Simulation summary

crystal & symmetry & method & result \\
\hline
Rb2NbVO6 & C2/m & PBEsol & magnetic moment 0.00 μB/atom \\
PdNb2Se6 & C2/m & r2SCAN+rVV10 & maximum Drude plasma frequency 2.91 eV; ratio of the largest to the intermediate principal plasma frequency 2.5 \\
Ti$_{3}$B$_{2}$ & P4/mbm, No. 127 & r2SCAN & magnetic moment 0.00 μB/atom \\
InTiTaO$_{6}$ & P4$_{2}$nm, No. 102 & r2SCAN & IR intensity of the strongest mode 4586 km/mol per formula unit; volume-normalised total infrared band strength 147.39 km/mol per Å³; strength of the most intense infrared absorption line normalised to the summed strength of all lines 30 %; frequency of the highest optical mode at q = 0 neglecting LO–TO splitting 836 cm-1 \\